First-principles data

Formula  Symmetry  System  Theory  Remark  Result
GaAl2N3  P2  O substituting for N (next to 2 Al and 2 Ga), 1 in 12  r2SCAN+D4  doubtful: it includes the strain energy of another functional's geometry  substitution energy -0.28 eV
Ga2AlP2As  Cm  (010) surface, 7.8 Å film  PBEsol  -  surface energy 0.84 J/m2
Li4Zn4AsP3  P-43m  C substituting for As, 1 in 4  PBE  doubtful  substitution energy 3.10 eV
ordered W<sub>0.5</sub>Mo<sub>0.5</sub>S<sub>2</sub>  Cm, #8  -  r2SCAN+D3(BJ)  -  lattice constant a 15.35 Å; lattice constant b 3.171 Å; lattice constant c 10.99 Å; density 6.313 g/cm³; mean distance to the nearest neighbour 2.400 Å; β of the conventional cell 126.6 °
lautite (CuAsS)  Pnma, #62  neutral interstitial Ar atom, 24-atom cell, from the pure elements  r2SCAN+SOC  doubtful: it includes the strain energy of another functional's geometry  formation energy 3.56 eV
SnSi<sub>5</sub> (tin silicide)  Pm, #6  -  optB88-vdW  doubtful: the gap is so narrow that the bands may be inverted  hole mass (harmonic mean over directions) 0.191 m_e
MoW<sub>2</sub>S<sub>6</sub> (molybdenum tungsten sulfide)  Cm, #8  sheet, 2 layers  HSE06@PBE  -  computed band gap 1.79 eV
Th-Rh compound ThRh<sub>2</sub>  P6<sub>3</sub>/mmc, #194  (10-10)-oriented surface, 4.0 Å film  r2SCAN  -  mean distance to the nearest neighbour 2.613 Å; distance between the film's outermost nuclei 2.445 Å; shortest distance between two atoms 2.438 Å